Compound, Case, Theory, Remark, "Slab energy in excess of the bulk crystal and free O2 at 0 K, divided by the total area of both surfaces [J/m2]", Total energy referenced to the bulk monoclinic (P21/c) crystal and isolated O2 molecules at T = 0 K [meV per cation]
a free-standing (101) film of 8 cation layers cut from polar orthorhombic (Pca21) Hf0.5Zr0.5O2, "polar axis c, Hf and Zr in alternate planes, with 3 × (O added as a peroxide) on each face per 37 Å² cell", one-shot HSE06 on r2SCAN+rVV10 orbitals and geometries, not checked against measurements; includes the effect of the field from its faces' net charge, 2.374, 747.7